First-principles data

KBiZr2O6 [C2/m], (010) biaxial strain, ε∥ = +1.5%, ε⊥ = 0 / DFT (r2SCAN) / calculated smallest direct gap 3.457 eV